Mg at the fcc Al Σ13 (510)[001] symmetric tilt boundary, ground-state solute position, one solute per 1.22 nm² of boundary | r2SCAN | shortest Mg-Al distance from the solute: 2.96 Å | Bader charge of the Mg solute: 1.51 e | Voronoi volume of the Mg solute: 21.7 Å³